Simulation summary

At the DD-RSH-CAM level, the H_O defect in ZnInGaO4 (#160) (3a (0, 0, 0.36)) (remark: further charges may be stable) shows a (+/0) thermodynamic transition level above the valence band edge of 4.44 eV and a (+/0) thermodynamic transition level below the conduction band edge of 0.03 eV.

According to r²SCAN+rVV10, a LiEuSb(100) slab (#62) (top layer a half-occupied layer of Eu, then Li) has a scalar surface stress ½ Tr f (positive if tensile) of 0.3 N/m.

At the r²SCAN+rVV10 level, a random solid solution of W0.65V0.35S2 (#160) shows an average magnitude of the local V spin moment (atomic spheres) of 0.56 Bohr magnetons.

According to HSE06, the Fe_Sc defect in Ca2ScSbO6 (#14) has a (−/3−) thermodynamic transition level above the valence band edge of 5.33 eV and a (−/3−) thermodynamic transition level below the conduction band edge of 0.45 eV.

At the HSE06 level, the V_S defect in Mg3Se2S (#9) (remark: further charges may be stable) shows a (2+/0) thermodynamic transition level above the valence band edge of 1.98 eV and a (2+/0) thermodynamic transition level below the conduction band edge of 1.87 eV.

According to HSE06, a brownmillerite-type Ca2FeGaO5(010) slab (top layer a half-occupied layer of O, then Fe, from the bulk band edges) has an electron affinity (EA) of 2.9 eV.

According to HSE06, a random alloy of Ba0.631Sr0.369O (Fm-3m) has a calculated band gap including spin-orbit coupling of 3.65 eV and a calculated bowing constant of the band gap of 0.89 eV.

At the r²SCAN level, an Y2MgGe2(110) slab (#127) (top layer a half-occupied layer of Mg, then Y) shows a surface formation energy of 1.4 J m⁻².

According to r²SCAN+U+rVV10, Mg3CoCl8 (#166) has an exfoliation energy of 11.7 meV/Å^2, an E_exf per atom of 44 meV/atom, an IE (monolayer) of 8.01 eV, a χ (monolayer) of 4.58 eV and a vertical distance between the top and bottom atoms of a layer of 2.75 Å.

According to r²SCAN+U, Fe2O(BO3) warwickite (#14) has an energy above hull (E_hull) of 25 meV/atom and a theoretical density of 4.44 g/cm^3.

At the r²SCAN level, CuCrS2 (#160) shows a nearest-neighbour bond length d(Cu–S) of 2.19 Å and a nearest-neighbour bond length d(Cr–S) of 2.38 Å.

At the HSE06 level, V_Zn-Al_Zn in zinc-blende ZnTe shows a total magnetic moment in charge state 0 of 1 Bohr magnetons and a total magnetic moment in charge state -1 of 0 Bohr magnetons.

According to r²SCAN+rVV10, the (011) surface of BaTeSe3 (Pnma) (ending in Se over Ba, from the bulk band edges) has an electron affinity (EA) of 3.4 eV.

According to r²SCAN, Mg_Si-Al_Si in low quartz (SiO2) has an Eb for Al_Si′ + Mg_Si′ -> (Al_Si-Mg_Si)′′ (energy cost of separating the pair) of -0.61 eV.

According to r²SCAN+rVV10, the (10-14) surface of KPrS2 (R-3m) (ending in S over KPr, from the bulk band edges) (remark: 4f levels left out) has an electron affinity (EA) of 2.6 eV.

At the r²SCAN level, Si_As-Be_B in cubic BAs (#216) shows a (0/−) thermodynamic transition level above the valence band edge of 0.11 eV and a (−/2−) thermodynamic transition level above the valence band edge of 0.76 eV.

At the r²SCAN with HSE06 band edges level, Si vacancy in CaMgSi (Pnma) (in the growth that favours it most) (remark: further charges may be stable) shows a defect formation energy at the valence band maximum (q = +2) of 1.11 eV, a defect formation energy at the valence band maximum (q = +1) of 1.35 eV and a defect formation energy at the valence band maximum (q = 0) of 1.63 eV.

At the r²SCAN level, a LaRu2As2(001) slab (#139) (top layer As, then 2 Ru and, on the other side, top layer La, then As) shows an average surface formation energy of 0.88 J m⁻² and a half the trace of the mean surface stress tensor (tensile positive) of -0.1 N/m.

At the r²SCAN level, a Nb5B6(001) slab (#65) (top layer Nb2B4, then Nb3B2 and, on the other side, top layer Nb3B2, then Nb2B4) shows an average surface formation energy of 3.90 J m⁻² and a half the trace of the mean surface stress tensor (tensile positive) of 2.0 N/m.

According to HSE06, the V_Se defect in MoSeS (#164) has a (0/−) thermodynamic transition level above the valence band edge of 0.77 eV and a (0/−) thermodynamic transition level below the conduction band edge of 0.49 eV.

At the r²SCAN+rVV10 level, a Bi3SbS6(10-1) slab (#11) (top layer S, then Bi) shows a S surface-atom displacement along the outward normal, referenced to the slab center of 0.00 Å.

According to HSE06, an orthoferrite TbFeO3(100) slab (top layer 2 O, then Tb, from the bulk band edges) (remark: 4f levels left out) has an electron affinity (EA) of 3.2 eV.

At the HSE06 level, the F_O defect in BaZn3V2O8(OH)2 (#166) (site multiplicity 18, Wyckoff letter h, frac. coords 0.16 0.84 0.56) (remark: By its imaginary polar vibration the perfect crystal would distort at 0 K, and these numbers are for the undistorted form) shows a (+/0) thermodynamic transition level above the valence band edge of 2.97 eV and a (+/0) thermodynamic transition level below the conduction band edge of 1.69 eV.

At the HSE06 level, H_i-H_i in zinc-blende InP shows an Eb for Fermi level at the valence band maximum (energy cost of separating the pair) of -0.29 eV, an Eb for Fermi level in the middle of the gap (energy cost of separating the pair) of 0.67 eV, an Eb for Fermi level at the conduction band minimum (energy cost of separating the pair) of 1.92 eV and an Eb for neutral defects (energy cost of separating the pair) of 2.02 eV.

At the r²SCAN+rVV10 with HSE06 band edges level, Tm incorporated on the Sn sublattice in S₃SnZr (Pnma) (remark: further charges may be stable) shows a number of unpaired spins in the +1 charge state (4f electrons not counted) of 0.00 and a number of unpaired spins in the 0 charge state (4f electrons not counted) of 1.

At the r²SCAN level, a BaMgH4(010) slab (#63) (top layer 2 H, then Ba, from the bulk band edges) shows an electron affinity (EA) of 2.1 eV.

At the r²SCAN+U level, a TiWO4(001) slab (#10) (top layer O, then Ti, O, O, Ti, O, O and W, from the bulk band edges) shows a valence band maximum below the vacuum level of 6.0 eV.

According to r²SCAN with HSE06 band edges, the Mg_Sc defect in SrSc2F8 (#12) has a no. of unpaired electrons for defect charge 0 of 1 and a no. of unpaired electrons for defect charge -1 of 0.00.

According to HSE06, a Sr2MnSi2O7 melilite(110) slab (top layer a half-occupied layer of Mn, then 2 O, from the bulk band edges) has an electron affinity (EA) of 0.9 eV.

At the HSE06 level, V_S-P_S in 2H-MoS2 (#194) shows an Eb for P_S′ + V_S^{×} + h⁺ -> (P_S-V_S)^{×} (energy cost of separating the pair) of 0.18 eV and an Eb for P_S′ + V_S^{×} -> (P_S-V_S)′ (energy cost of separating the pair) of 0.05 eV.

According to r²SCAN, a PdAuF4(010) slab (#15) (top layer Pd, then 2 F) has a workfunction of 6.3 eV.

At the r²SCAN with HSE06 band edges level, the Cl_O defect in TiGeO4 (#14) (site multiplicity 4, Wyckoff letter e, coordinates 0.35 0.7 0.66) (remark: further charges may be stable) shows a (+/0) thermodynamic transition level above the valence band edge of 3.13 eV and a (+/0) thermodynamic transition level below the conduction band edge of 0.09 eV.